DFT results

[DFT (r2SCAN)] rhombohedral scandium orthoaluminate (R3c, #161) (remark: without LO-TO splitting): highest Γ-point phonon frequency = 719 cm^-1